First-principles data

Compound	Space group	Case	Functional	Result
GaRu3	Pm-3m	lattice fixed to that of Fe3Ga	r2SCAN meta-GGA	average nearest-neighbor distance 2.574 angstrom; average distance from the Ru site to its 12 nearest neighbors 2.574 angstrom
HfPt2S6	C2/m	-	MACE-MPA-0+D3(BJ) (machine-learned potential)	cell volume per atom 19 Å3/atom